tetragonal AuSbSn in #129
functional: DFT-HSE06
mean atomic volume: 24.6 Å3/atom

orthorhombic Ba4ZnCd in #65, -3% (001) biaxial strain
functional: DFT-HSE06
remark: without LO-TO splitting
highest phonon wavenumber at q = 0 (without LO–TO splitting): 102 1/cm

rhombohedral Rb3K3Te2SSe3 in #146
functional: DFT-r2SCAN
formation energy per atom: -1.07 eV atom⁻¹

B2 YRh
functional: DFT (LDA)
N(E) within ~0.2 eV of E_F: 0.524 states/eV per atom
average electron speed at the Fermi level: 4.842 10⁵ m/s